Calculated properties

Task: estimate the DFT-r2SCAN result for ScHf3Ni12 [P4/mmm].
Answer: average interband contribution to Im(ε) in the 800–2500 nm range 15

Q: What does DFT-r2SCAN give for monoclinic Sr2AgGaN [P2_1/m]?
A: The average interband contribution to Im(ε) in the 800–2500 nm range is 16.

Q: What does DFT-r2SCAN give for orthorhombic Ag4Se2F [Cmcm]?
A: The average interband contribution to Im(ε) in the 800–2500 nm range is 6.8.

Q: What does DFT-r2SCAN give for monoclinic HfTa5C4 [C2/m]?
A: The average interband contribution to Im(ε) in the 800–2500 nm range is 31.